Simulation summary

Calculations on the reaction step from RhCl(CO)₂* and AlH₃* to AlH₃Cl* and Rh(CO)₂* on the Rh(111) facet with rev-vdW-DF2 (remark: this method missed its lab check) yield a ΔE‡ from the separately adsorbed reactants of 0.55 eV.

Calculations on the reaction O-AlMe2* + H2O + H2O → O-AlMe(OH)* + CH4 + H2O (co-reactant's ligand exchange; following O-H* + AlMe3 → O-AlMe2* + CH4; the grafted Al is bonded to one O and one OH of the surface) on α-cristobalite SiO2(101) with 4.9 single silanols per nm² (1.63 nm² cell) with RPBE//r2SCAN+rVV10 (remark: not checked against measurements; other bonds change too) yield an energy of co-adsorbing both molecules ahead of reaction (negative when bound) of -0.57 eV.

Calculations on *MoOCl₃ + *B → *MoOCl₂ + *BCl on Mo(110) with r2SCAN+rVV10//rev-vdW-DF2 (remark: this method puts whole depositions too far uphill) yield a ΔE_r (each adsorbed species calculated separately) of 0.57 eV.

With HSE06 on r2SCAN+rVV10 geometries, we obtain for the 180° DW on (100) in o-HfO₂ (Pca21) (with the tetragonal pattern reversed and the polar layers in register, strained across the polar axis by 0% along a and -1.5% along b) (remark: not checked against measurements) a domain wall formation energy (DWE) of 278.6 mJ/m² and a barrier for the whole domain wall to move one step, with oxygen crossing the cation plane of 37.8 mJ/m².

Calculations on the gas-phase abstraction Ru(EtCp)2 + CH3 → Ru(cyclo[C(CHCH3)CHCHCHCH])(EtCp) + CH4 with ωB97X-D3(BJ) yield a R_C–H (reacting bond in reactant 1) of 1.10 Å, a first-reactant Mayer bond order for the C–H bond that undergoes reaction of 0.94, a net charge on the Ru atom in reactant 1 by Hirshfeld partitioning of 0.30 e and a Hirshfeld charge q(C) at the first reactant's reaction site of -0.07 e.

With r2SCAN+rVV10//rev-vdW-DF2, we obtain for the reaction Ru(acac)2(CO)2* + O* → Ru(acac)(CO)2* + CH3C(O)2CHC(CH3)O* on Ru(0001) (acac: acetylacetonate) (remark: this method puts whole depositions too far uphill) a ΔE_r (each adsorbed species calculated separately) of -0.44 eV.

Calculations on an ordered monolayer of the carboxylic acid C5H10O2 (R-COOH → RCOO* + H*, R = butyl, H* on a surface anion) on adsorbate-free monoclinic ZrO₂(1̄11) surface with BEEF-vdW on rev-vdW-DF2 geometries (remark: this kind of calculation missed its lab check) yield a surface coverage giving the lowest energy per molecule, out of 2.25 and 4.51 of 2.25 molecules/nm².

Calculations on an O atom (bonded to 2 In and 1 Ga; to 3 In and 1 Ga without the defect; 3.06 Å from the defect) at interstitial H (charge +1; as a hydroxyl; nearest metals Ga at 2.4 Å, In at 2.6 Å, Zn at 2.7 Å, Zn at 2.7 Å and Ga at 2.9 Å) in amorphous InGaZnO4 (cooled at 3 K/ps) with DFT (r2SCAN) (remark: not checked against measurements; a learned potential made the glass; without the cell's charged background, about 0.2 eV higher per unit of positive charge; with the core hole its sign may differ) yield a ΔE_B(O 1s, initial state) with respect to the pristine-film O average of -0.03 eV and an initial-state ΔBE(O 1s) vs. the same atom without the defect of -0.88 eV.

Calculations on the Si + P system (two neutral atoms in free space) (lowest-energy electronic solution found, head-on encounter, energy as E_CM) with scalar-relativistic ωB97M-V (remark: not checked against measurements) yield a distance of closest approach at 1000 eV of 0.4055 Å and a distance of closest approach at 3000 eV of 0.2448 Å.

With HSE06 ΔSCF on r2SCAN+rVV10 geometries, we obtain for a surface N atom (bonded to 2 H and Al, and to Al of the adsorbate; donating an H bond to N; level with the adsorbate-free surface's top heavy atom) beside the adsorbed product of the step N-H* + N-AlEt2* → (N)2AlEt* + C2H6 (earlier: AlEt3 monomer binds at N-H and loses Et as C2H6) on AlN(101̄0) with one NH₂ adsorbed at each top-layer Al site and one H at each top-layer N site (adsorbed at an areal density of 1.08/nm²) (remark: its lab check passed, but had no case like this; the product may have lower forms) a N 1s binding energy (referenced to the vacuum level of the adsorbate-free surface, calibrated to one measured line) of 402.92 eV and a ΔBE(N 1s) vs. the substrate peak of 1.98 eV.

Calculations on chromium tetraboride (CrB₄) in Immm, no. 71 (r2SCAN-relaxed structure, a < b < c) with DFT (PBEsol) (remark: the lattice has imaginary phonons at 295 K in one or more functionals) yield an a-axis ρ₀λ figure of merit in the constant-mean-free-path approximation of 82.3 ×10⁻¹⁶ Ω m², a b-axis ρ₀λ figure of merit in the constant-mean-free-path approximation of 22.7 ×10⁻¹⁶ Ω m², a (ρ₀λ)_c, constant mean free path of 30.7 ×10⁻¹⁶ Ω m² and a constant-mean-free-path ρλ (harmonic mean over the three principal axes) of 33.7 ×10⁻¹⁶ Ω m².

With DFT (r2SCAN), we obtain for Bi at the Cu(111)/α-quartz SiO₂(0001) coincidence interface with O-terminated SiO₂ (solute replacing the most open Cu atom, one per 0.66 nm², 4:1 surface-cell coincidence, 0° rotation, strain on SiO₂ 2.8% and 2.8%) (remark: not checked against measurements; an idealized interface, with no sites tried inside the SiO2; the solute relaxes over 1 Å off that site) a dopant or impurity segregation energy, bulk Cu substitutional site as zero (negative if trapped) of -1.08 eV.

Calculations on the reaction C6H4N3* + H2 → benzotriazole + H* at a full inhibitor layer of benzotriazole (bound by benzotriazole → C6H4N3* + ½ H2; 4.7 per nm²) on Cu(111) (clean surface) (1.48 nm² supercell) with optB88-vdW//r2SCAN+rVV10 (remark: r2SCAN+rVV10 missed its lab check on layers' densities and losses; other bonds change too) yield a ΔE_rxn (separated reactants → separated products) of 1.11 eV and an energy cost of desorbing the volatile by-product of 1.44 eV.

With r2SCAN ΔSCF on r2SCAN+rVV10 geometries, we obtain for a Cl atom (bonded to Ti of the surface) of reacted ClF3 (split into Cl (on Ti) and 3 × F (on Ti)) on clean (100)-oriented TiN surface (adsorbed at an areal density of 0.86/nm²) (remark: its lab check passed, but had no case like this; other products may be lower) a binding energy of the Cl 2p3/2 photoemission line (zero at the Fermi level, calibrated using one measured line) of 197.94 eV.

With HSE06-D3(BJ)//r2SCAN+rVV10, we obtain for the reaction Ru(EtCp)2 → C14H17Ru* + H* (by C-H scission, and then H2O leaves to the gas; Ru(EtCp)2 = bis(ethylcyclopentadienyl)ruthenium) at a full inhibitor layer of (dimethylamino)trimethylsilane (bound by SiMe3(NMe2) + H* → SiC3H9* + C2H7N; 2.8 per nm²), less one molecule per cell, on Cu₂O(100) model of the Cu native oxide, with 5.6 bridging OH sites per nm² (1.43 nm² supercell) (remark: not checked against measurements; from a constrained structure, not a true saddle; the highest top is that of the by-product's leaving; the true top may be higher) an E_TS relative to the separated reactants of 1.02 eV, a barrier height measured from the adsorbed state of 1.99 eV and an energy of an earlier top, at which the bonds change (relative to the separated reactants) of 0.68 eV.

With DFT (PBEsol), we obtain for scandium-doped ZrO₂ in the polar Pca2_1 phase, Sc on 6.25% of cation sites with compensating V_O on 1.56% of O sites (in-plane cell vectors of the polar phase's (111) plane scaled by +2% biaxial strain, own orientation of lowest energy, one special quasi-random Zr₃₀Sc₂O₆₃ cell) (remark: not checked against measurements) a relative energy with respect to the ferroelectric Pca2_1 film of 0.0 meV per formula unit.

Calculations on a Cl atom occupying an O lattice site in sapphire (aluminum oxide) (charge state +1, free-carrier scattering neglected, defect concentration 1 × 10²⁰ cm⁻³) with PBEsol (partly with r2SCAN force constants) + T-matrix and Boltzmann transport (remark: the same calculation in r2SCAN missed its lab check on dopants that give free carriers) yield an average phonon-defect scattering rate at 2 THz due to the mass difference only of 0.043 ns⁻¹, an average phonon-defect scattering rate at 3 THz due to the mass difference only of 0.24 ns⁻¹, an average phonon-defect scattering rate at 4 THz due to the mass difference only of 0.88 ns⁻¹, an average phonon-defect scattering rate at 6 THz due to the mass difference only of 8.8 ns⁻¹, an average phonon-defect scattering rate at 8 THz due to the mass difference only of 25 ns⁻¹ and an average phonon-defect scattering rate at 12 THz due to the mass difference only of 29 ns⁻¹.

With hybrid DFT (HSE06), we obtain for La-doped monoclinic ZrO₂ (P21/c) with La on 6.25% of cation sites and charge-compensating vacancies on 1.56% of O sites (zero external stress, random alloy modelled by one Zr₃₀La₂O₆₃ SQS) (remark: not checked against measurements) a calculated E_g (counting any defect levels) of 5.05 eV.

With LC-ωPBE-D3(BJ)/SMD//B3LYP-D4, we obtain for the attack of aqueous OH⁻ on the SiGe cluster model SiH₂(OH)-Si(SiH₃)₂GeH₃ with cleavage of the Si–Si bond (3 additional explicit water molecules, 1 M etchant, associative mechanism) (remark: this method missed its lab check; the change with temperature is unreliable) a log10 of the reaction rate per bond in 1/s from the Eyring equation at 80 °C with 1 M etchant of 3.8.

Calculations on the O atom (of those within 4 Å) whose 1s level changes most at an O vacancy holding one H (charge +1) in amorphous ternary oxide containing gallium and zinc in a mole ratio of 1 to 2 with HSE06 ΔSCF on r2SCAN geometries (remark: not checked against measurements; a learned potential made the glass; some sites include a lasting rearrangement of the glass) yield an O 1s binding energy shift scatter (1σ, 5 sites) of 0.31 eV.

Calculations on a Cr atom occupying a Ga lattice site in beta-gallium(III) oxide in C2/m, no. 12 (charge 0, spin 3/2, on the Ga site with 6 O at a mean 2.00 Å, about Cs symmetry, nucleus: Ga with 4 O at 1.83 to 1.86 Å, 3.3 Å from the atom with the most spin) with PBEsol on HSE06 geometries yield a nuclear quadrupole coupling constant (NQCC) of gallium-69 of 15.2 MHz and a spin-up minus spin-down electron count in the atom's Voronoi cell of 0.004 electrons.

With r2SCAN+rVV10, we obtain for the etch step (*N)2SiF2 + HF(g) + H2O(g) → (*N)SiF3 + *NH + H2O(g) (HF breaking the Si-N back bond, with H2O as the proton's relay; once the site has reacted with 1 HF) on amorphous Si₃N₄ with surface concentrations [F] = 4.3 nm⁻² and [NH] = 4.3 nm⁻² (1.16 nm² slab cell, reaction at the Si with starting bonds of 1.58 and 1.58 Å to F and 1.72 and 1.74 Å to N, of which the 1.72 Å one is cleaved) (remark: not checked against measurements; one patch of a glass that a learned potential made; one site of one small amorphous model; the surface is metastable, as it has a lower form) a simultaneous adsorption energy of both reactant molecules (below zero when bound) of -1.21 eV and an E(separated products) − E(separated reactants) at the best site found of -1.49 eV.

With RPBE on rescaled r2SCAN geometries, we obtain for an isolated [110] wire in vacuum, 0.8 nm in diameter, of rhodium aluminide (RhAl) in Pm3̄m, no. 221 (16-atom Al₈Rh₈ repeat unit, axial transport at 300 K) (remark: not checked against measurements) a ballistic conductance G with a rigid -0.2 eV shift of the Fermi level of 5.34 G₀, a ballistic conductance G with a rigid -0.1 eV shift of the Fermi level of 3.45 G₀, a ballistic conductance G with a rigid +0.1 eV shift of the Fermi level of 4.98 G₀ and a ballistic conductance G with a rigid +0.2 eV shift of the Fermi level of 6.74 G₀.

Calculations on the Cl interstitial in alpha-quartz germania in P3₁21, no. 152 with DD-RSH-CAM (remark: this charge state isn't settled) yield a nearest-neighbour distance d_NN of Cl (neighbour: O), charge +5 of 1.37 Å, a nearest-neighbour distance d_NN of Cl (neighbour: O), charge +3 of 1.54 Å, a nearest-neighbour distance d_NN of Cl (neighbour: O), charge +1 of 1.87 Å and a nearest-neighbour distance d_NN of Cl (neighbour: Ge), charge -1 of 2.31 Å.

With DFT (PBEsol), we obtain for polar orthorhombic Hf₀.₅Zr₀.₅O₂ (space group Pca2₁) ((111) film, ε_xx = ε_yy = +3%, single SQS cell (Hf₁₆Zr₁₆O₆₄), lowest unconstrained switching pathway found, 32 f.u. switched) (remark: not checked against measurements) a ΔE_sw (switching barrier) of 20.0 meV per formula unit.

With DFT (r2SCAN), we obtain for B segregated at the Σ5 (210)[001] symmetric tilt grain boundary in fcc Ir (minimum-energy interstitial configuration, one solute per 0.83 nm²) (remark: this method missed its lab check) an impurity segregation energy, bulk Ir interstitial site as zero (negative = exothermic segregation) of -1.85 eV.

Calculations on gaseous CF2I (name: difluoroiodomethyl radical) with ωB97X-D3(BJ) yield a Hirshfeld charge of the carbon atom of 0.08 e, a Hirshfeld charge on each F atom of -0.06 e, a Hirshfeld charge of the iodine atom of 0.04 e, a C Hirshfeld spin population of 0.61, a Hirshfeld spin population ρ_spin of each F of 0.10 and an I Hirshfeld spin population of 0.19.

With transition-state theory with Eckart tunneling on PW6B95-D3(BJ)//ωB97X-D3(BJ), we obtain for the vapor-phase conversion of RhCl(CO) into RhH(CH₃)Cl(CO) via CH₄ oxidative addition (remark: the same calculation in ωB97M-V missed its lab check on rates; needs a change of spin, so may be far slower; may be far slower at low pressure) a log₁₀ k_∞ at 100 °C (singlet PES, k_∞ in cm³ molec⁻¹ s⁻¹) of -13.9, a log₁₀ k_∞ at 200 °C (singlet PES, k_∞ in cm³ molec⁻¹ s⁻¹) of -13.6, a log₁₀ k_∞ at 300 °C (singlet PES, k_∞ in cm³ molec⁻¹ s⁻¹) of -13.3 and a log₁₀ k_∞ at 400 °C (singlet PES, k_∞ in cm³ molec⁻¹ s⁻¹) of -13.0.

With rev-vdW-DF2, we obtain for a bilayer of WSSe (Se-W-S from the bottom) on MoSSe (S-Mo-Se from the bottom) in AbA BaB stacking (stacking sequence read from the bottom up, capital letters denote anions, lattice-matched by strain) (remark: not checked against measurements) an electrostatic potential step Δφ across the slab (vacuum above minus below) of 59.5 mV, an in-plane rigid-layer mode frequency of 19.0 cm⁻¹ and a LB mode frequency (rigid-layer approximation) of 31.2 cm⁻¹.

Calculations on the reaction Sn(CH3)4* → Sn vacancy + Sn(CH3)4(g) at a top Sn atom (originally bonded to 5 O and 1 F) on fluorinated rutile SnO2(110), with 9.3 F per nm² (1.29 nm² cell) with RPBE//r2SCAN+rVV10 (remark: not checked against measurements; a state may be metastable; sensitive to the slab's thickness; the last uptake includes an O atom's return to its site) yield an etch product desorption energy of -0.17 eV.

With ωB97M-V//ωB97X-D3(BJ), we obtain for gaseous AlHI (name: hydridoiodoaluminium) an adiabatic ionization energy (AIE) of 7.04 eV.

Calculations on polar orthorhombic (Pca21) ZrO₂ with Ga on 6.25% of the cation sites and Nb on 6.25% of the cation sites (σ = 0, Zr₂₈Ga₂Nb₂O₆₄ SQS (one configuration), homogeneous P reversal through P4_2/nmc) with DFT (LDA) (remark: not checked against measurements) yield a ΔE_sw (switching barrier) of 22.9 meV per formula unit, an end-point energy difference of the switching path (final minus initial) at fixed dopant arrangement of 3.1 meV per formula unit and a ½ΔP on switching, c-axis component of 52.6 μC cm⁻².